DFT results

α-cristobalite SiO2(101) with 4.9 ≡Si–OH per nm² and 0.6 added HCl per nm², recoil ejection of H2O from the surface, E_recoil = 0.7042 eV applied to H2O as a whole along the outward surface normal, no covalent bond to the surface, O 0.34 Å below the topmost atom, 1.63 nm² surface cell, 0 K, one trajectory by r2SCAN molecular dynamics (remark: may be off, as the trajectory didn't conserve energy well) -> Δz of H2O at 19.3 fs 0.52 angstrom, Δz of H2O at 40.3 fs 1.02 angstrom, Δz of H2O at 65.8 fs 1.52 angstrom, Δz of H2O at 95.8 fs 2.00 angstrom